Computed values

We ran r2SCAN on AgHg₂AlSe₄ (1 0 0) (I-42m) (9.0 Å film) and found that its ionization energy is 6.10 eV. We ran DD-r2SCANH on a neutral F interstitial in LuF3 (Pm-3m) (32-atom cell) (remark: doubtful) and found that its calculated largest gap near E_F is 8.512 eV. We ran r2SCAN on Ti₂Mn₂VFeAl₂ (P-4m2) (remark: doubtful) and found that its average volume per atom is 14.2 A^3/atom. We ran PBEsol on a thin (10-10)-oriented layer of LaScPd₂Ga₂ (about 12 Å thick, with Zn for the outermost Ga) and found that its average nearest-neighbor distance ⟨d_NN⟩ is 2.669 Å, its geometric thickness (center to center of the outermost atoms) is 10.29 Å and its distance from a substituted site to the nearest host atom in the film is 2.530 Å. We ran HSE06 on the (100) surface of AuTlS2 (P4/mbm) (7.4 Å film) and found that its calculated VBM–CBM gap is 1.19 eV. When ScZr₃Rh₁₂ (P4/mmm) is calculated with r2SCAN, the DOS within ~0.4 eV of E_F is 0.849 states/eV per atom. When a neutral antimony vacancy defect in Sr₂LaSbO₆ (P2₁/c) (40-atom cell) is calculated with DSH, the calculated largest gap near E_F is 1.817 eV, the calculated E_LUMO − E_HOMO is 0.000 eV, the net spin magnetization integrated over the cell is 5 μ_B and the maximum local spin moment is 0.884 μ_B. When K₃CrH₆ (1 1 0) (Fm-3m) (5.9 Å film) is calculated with BLYP, the conduction band minimum below the vacuum level is 0.50 eV. When Zr₄Rh₄In₃Ga (Imm2) is calculated with LAK (remark: doubtful: it includes the strain energy of another functional's geometry), the ΔH_f is -0.53 eV/atom. When Ni₂CuIn (I-4m2) is calculated with PBEsol, the ΔH_f is -0.04 eV/atom. We ran HSE06 on niobium incorporated on the scandium sublattice in Mg₆LaSc (P4/mmm) (1 in 4) and found that its DOS within ~0.4 eV of E_F is 0.446 states/eV per atom. When a neutral Pt vacancy in SrPtGa6 (P4/mmm) (32-atom cell) is calculated with r2SCAN, the average displacement of first-nearest-neighbor atoms away from the defect site is -0.120 Å and the maximum change in position of a host atom is 0.120 Å.